According to PBE0-D3(BJ)/SMD//B3LYP-D4 with 12 explicit outer waters, the aqueous equilibrium [Hf(OH)6]²⁻ + C7H6O3 ⇌ [Hf(C7H4O3)(OH)4]²⁻ + 2 H2O (ligand, in any protonation state: salicylate) (remark: not checked against measurements, and ωB97M-V/SMD's mean absolute error on binding constants is 2.5 log units; a structure keeps a stray imaginary mode) has a log K at 25 °C of 13.6.
At the r2SCAN-D4/SMD//B3LYP-D4 with 12 explicit outer waters level, the aqueous equilibrium [WO4]²⁻ + C4H6O5 ⇌ [WO2(C4H3O5)(OH)]²⁻ + H2O (ligand, in any protonation state: L-malate) (remark: not checked against measurements, and ωB97M-V/SMD's mean absolute error on binding constants is 2.5 log units) shows a log K at 25 °C of 5.5.
According to ωB97M-V/SMD//B3LYP-D4 with no outer waters, the aqueous-phase conversion of [TaO(H₃SiO₄)(OH)₃(H₂O)]⁻ to [Ta(H₃SiO₄)₂(OH)₄]⁻ by H₄SiO₄ with release of H₂O (ligand, in any protonation state: silicate) (remark: not checked against measurements, and ωB97M-V/SMD's mean absolute error on binding constants is 9.3 log units) has a log K at 25 °C of 5.4 and a ΔrG° at 25 °C of -30.9 kJ/mol.
According to DLPNO-CCSD(T)/CBS//B3LYP-D4 plus ωB97M-V/SMD solvation with no outer waters, the reaction of [ReO₃(OH)(H₂O)] with C₂H₄O₂ in water to give [ReO₃(C₂H₄O₂)(OH)] and H₂O (ligand, in any protonation state: acetate) (remark: not checked against measurements, and ωB97M-V/SMD's mean absolute error on binding constants is 9.3 log units) has a log K at 25 °C of -2.4.
At the LC-ωPBE-D3(BJ)/SMD//B3LYP-D4 with no outer waters level, the aqueous equilibrium [Zr(OH)4(H2O)2] + C7H6O3 ⇌ [Zr(C7H5O3)(OH)3(H2O)2] + H2O (ligand, in any protonation state: salicylate) (remark: not checked against measurements, and ωB97M-V/SMD's mean absolute error on binding constants is 9.3 log units) shows a log K at 25 °C of 6.6.
At the DLPNO-CCSD(T)/CBS//B3LYP-D4 plus ωB97M-V/SMD solvation with no outer waters and a literature proton hydration energy level, the reaction [NbO(OH)₃(H₂O)₂] + Br⁻ + H⁺ ⇌ [NbOBr(OH)₂(H₂O)₂] + H₂O in aqueous solution (remark: not checked against measurements, and ωB97M-V/SMD's mean absolute error on binding constants is 9.3 log units) shows a log K at 25 °C of 6.4.
According to PBE0-D3(BJ)/SMD//B3LYP-D4 with 12 explicit outer waters, the aqueous equilibrium [Ge(C6H4O2)(OH)4]²⁻ + C6H6O2 ⇌ [Ge(C6H4O2)2(OH)2]²⁻ + 2 H2O (ligand, in any protonation state: catecholate) (remark: not checked against measurements, and ωB97M-V/SMD's mean absolute error on binding constants is 2.5 log units) has a log K at 25 °C of 8.6.
At the PBE0-D3(BJ)/SMD//B3LYP-D4 with 12 explicit outer waters level, the aqueous-phase ligand substitution step [MoO₃(C₆H₄O₂)]²⁻ + C₆H₆O₂ ⇄ [MoO₂(C₆H₄O₂)₂]²⁻ + H₂O (ligand, in any protonation state: catecholate) (remark: not checked against measurements, and ωB97M-V/SMD's mean absolute error on binding constants is 2.5 log units) shows a log K at 25 °C of 5.6.
At the ωB97M-V/C-PCM//B3LYP-D4 with no outer waters level, the complexation of aqueous Hf(OH)₄(H₂O)₂ by C₆H₆O₃ to form Hf(C₆H₅O₃)(OH)₃(H₂O) plus 2 H₂O (ligand, in any protonation state: maltolate) (remark: not checked against measurements, and ωB97M-V/SMD's mean absolute error on binding constants is 9.3 log units) shows a log K at 25 °C of 9.3.
At the ωB97M-V/SMD//B3LYP-D4 with 12 explicit outer waters level, the complexation of aqueous Ru(OH)₄(H₂O)₂ by C₃H₄O₄ to form RuO(C₃H₂O₄)(H₂O)₃ plus 2 H₂O (ligand, in any protonation state: malonate) (remark: not checked against measurements, and ωB97M-V/SMD's mean absolute error on binding constants is 2.5 log units) shows a log K at 25 °C of 7.0 and a ΔrG° at 25 °C of -40.2 kJ/mol.
According to PBE0-D3(BJ)/SMD//B3LYP-D4 with 12 explicit outer waters, the complexation of aqueous Hf(OH)₄(H₂O)₂ by C₅H₉NO₄ to form Hf(C₅H₇NO₄)(OH)₂(H₂O)₂ plus 2 H₂O (ligand, in any protonation state: L-glutamate) (remark: not checked against measurements, and ωB97M-V/SMD's mean absolute error on binding constants is 2.5 log units) has a log K at 25 °C of 7.1.
At the ωB97M-V/C-PCM//B3LYP-D4 with no outer waters and a literature proton hydration energy level, the reaction [Nb(SO₄)(OH)₃(H₂O)₂] + HSO₄⁻ + H⁺ ⇌ [NbO(HSO₄)(SO₄)(H₂O)₃] + H₂O in aqueous solution (ligand, in any protonation state: sulfate) (remark: not checked against measurements, and ωB97M-V/SMD's mean absolute error on binding constants is 9.3 log units) shows a log K at 25 °C of -4.7.
According to ωB97M-V/C-PCM//B3LYP-D4 with no outer waters, the reaction of [Ru(OH)₄(H₂O)₂] with H₃PO₄ in water to give [Ru(H₂PO₄)(OH)₃(H₂O)₂] and H₂O (ligand, in any protonation state: phosphate) (remark: not checked against measurements, and ωB97M-V/SMD's mean absolute error on binding constants is 9.3 log units) has a log K at 25 °C of 10.1.
At the r2SCAN-D4/SMD//B3LYP-D4 with no outer waters level, B(C₂H₄NO₂)(OH)₂ + C₂H₅NO₂ = B(C₂H₄NO₂)(C₂H₅NO₂)(OH)₂ (aqueous) (ligand, in any protonation state: glycinate) (remark: not checked against measurements, and ωB97M-V/SMD's mean absolute error on binding constants is 9.3 log units) shows a log K at 25 °C of -4.4.
According to LC-ωPBE-D3(BJ)/SMD//B3LYP-D4 with no outer waters, the reaction [Zr(OH)₂(H₂O)₆]²⁺ + C₆H₆O ⇌ [Zr(C₆H₅O)(OH)(H₂O)₆]²⁺ + H₂O in aqueous solution (ligand, in any protonation state: phenolate) (remark: not checked against measurements, and ωB97M-V/SMD's mean absolute error on binding constants is 9.3 log units) has a log K at 25 °C of 1.6.
At the ωB97M-V/SMD//B3LYP-D4 with 12 explicit outer waters level, the aqueous-phase conversion of [Te(C₃H₂O₄)(OH)₅]⁻ to [TeO(C₃H₃O₄)₂(OH)₃]⁻ by C₃H₄O₄ with release of H₂O (ligand, in any protonation state: malonate) (remark: not checked against measurements, and ωB97M-V/SMD's mean absolute error on binding constants is 2.5 log units) shows a log K at 25 °C of -3.7 and a ΔrG° at 25 °C of 21.4 kJ/mol.